DFT results

Crystal; System; Method; Remark; Longest Cl–Si bond in the adsorbed species [Å]
adsorbed SiCl4 on Si-terminated NbSi2(10-12) carrying 9.1 pre-adsorbed Cl per nm²; cell cross-section 1.53 nm^2; rev-vdW-DF2; "the surface itself rearranges; the layer rearranges into a lower form than its reference; the layer has a lower arrangement that the search missed; the search may have missed a lower arrangement of the layer; may include a further rebuilding of the surface"; 2.04